DFT results

(001) monoclinic Pd2Au surface (space group #15), 4.6-Å-thick slab
functional: LDA
E_vac − E_F: 5.83 eV

YHfP2 (space group R-3m), (11-20) surface, 5.7 Å film
functional: WC
E_vac − E_F: 3.57 eV